First-principles data

N5Ta4 (#87), V_N–B complex, lowest in energy of the symmetry-distinct N sites by r²SCAN (remark: not checked against measurements) => log10 of the vacancy concentration per host atom required to trap 50% of the B at 100 °C -50.7, log10 of the vacancy concentration per host atom required to trap 50% of the B at 400 °C -28.0, log10 of the vacancy concentration per host atom required to trap 50% of the B at 800 °C -17.6